According to PBE+D3, GaLaSrO4 in I4mm, #107 (biaxially strained by -0.75% in the (110) plane) has a me* of 0.69 mₑ.
According to hybrid DFT (HSE06), a nanosheet of WSe2 (remark: doubtful: the run may have ended in a false, metastable or unconverged electronic or spin state) has a calculated Eg of 0.00 eV.
According to DFT (PBEsol), NbLi6AsO8 in P2, #3 (+3% strain applied along the [010] axis) has a maximum first-shell bond length around lithium of 2.537 Å and an average lateral strain of -0.674 %.
At the rev-vdW-DF2 level, MoCrO6 in P21/m, #11 shows a me* of 1.62 mₑ.
According to HSE06@PBE, spinel CdLu2Se4 (biaxially strained by +1.5% in the (110) plane) has a calculated Eg of 1.38 eV.
According to DFT (r2SCAN), GaSc2N3 in P-3m1 has a heat of formation of -1.52 eV per atom.
At the RPBE level, AlGaInN3 in Cm, #8 (biaxially strained by +3% in the (001) plane) shows a calculated minimum direct energy gap of 1.240 eV.
According to DFT (PBE), V2BiYO8 in I-4, #82 has an atomic volume of 12.7 Å³/atom.